{"formula": "one Cl atom on free-standing monolayer 1H-MoS2 with one S vacancy in the upper face", "xc": "HSE06-D3(BJ) on r2SCAN+rVV10 geometries", "remark": "r2SCAN+rVV10 missed the one such barrier measured; bonds of the sheet break open; new bonds form within the sheet; the guest pulls one of the sheet's atoms from its place; the atom probably desorbs more easily than it passes; partly strain, at r2SCAN+rVV10's lattice constant", "penetration barrier from the landing site, approaching from above [eV]": 6.43, "ΔE‡ for passage from below, landing-site reference [eV]": 4.09}
{"formula": "one F atom on free-standing pristine monolayer 1H-WSe2", "xc": "rev-vdW-DF2 on r2SCAN+rVV10 geometries", "remark": "r2SCAN+rVV10 missed the one such barrier measured; the atom probably desorbs more easily than it passes; partly strain, at r2SCAN+rVV10's lattice constant", "penetration barrier through the sheet from the landing site [eV]": 3.02}
{"formula": "lone tin atom on a free-standing one-layer 1T-HfSe2 membrane with two Se vacancies, one in each face and as near each other as possible", "xc": "RPBE on r2SCAN+rVV10 geometries", "remark": "not checked against measurements; may not be converged; the empty opening is metastable; assumes that the spin changes freely; leaving the opening costs more", "penetration barrier through the sheet from the landing site [eV]": 0.33, "E_b for penetration through the sheet, from the most stable site [eV]": 0.31}
{"formula": "one O atom on free-standing graphene with a six-atom hole (one ring) whose 6 rim atoms are replaced by O", "xc": "RPBE-D3(0) on r2SCAN+rVV10 geometries", "remark": "r2SCAN+rVV10 missed the one such barrier measured; the top is that of leaving the landing site, not of the opening itself; assumes that the spin changes freely; changing places with one of the sheet's atoms may be far easier; partly strain, at r2SCAN+rVV10's lattice constant", "penetration barrier through the sheet from the landing site [eV]": 3.04}
{"formula": "lone scandium atom on a free-standing one-layer 1T-PtSe2 membrane with two Se vacancies, one in each face and as near each other as possible", "xc": "r2SCAN+rVV10", "remark": "not checked against measurements; may not be converged; a trap on the path costs more to leave; leaving the opening costs more", "penetration barrier through the sheet from the landing site [eV]": 0.29}
{"formula": "one S atom on free-standing pristine monolayer 1H-WSe2", "xc": "RPBE-D3(0) on r2SCAN+rVV10 geometries", "remark": "r2SCAN+rVV10 missed the one such barrier measured; bonds of the sheet break open; the guest pulls one of the sheet's atoms from its place; a trap on the path costs more to leave; the atom probably desorbs more easily than it passes; partly strain, at r2SCAN+rVV10's lattice constant", "penetration barrier through the sheet from the landing site [eV]": 3.87}
{"formula": "single Na adatom on free-standing pristine monolayer 1H-WSe2 under 4% biaxial tensile strain", "xc": "r2SCAN+rVV10", "remark": "not checked against measurements", "penetration barrier through the sheet from the landing site [eV]": 4.00}
{"formula": "individual Cl atom on a suspended single-layer h-BN membrane with an isolated nitrogen monovacancy", "case": "the relaxed defect's two sides differ, and one is called the upper", "xc": "r2SCAN+rVV10", "remark": "r2SCAN+rVV10 missed the one such barrier measured; the atom probably desorbs more easily than it passes; assumes that the spin changes freely", "penetration barrier from the landing site, approaching from above [eV]": 5.22, "ΔE‡ for passage from below, landing-site reference [eV]": 5.22}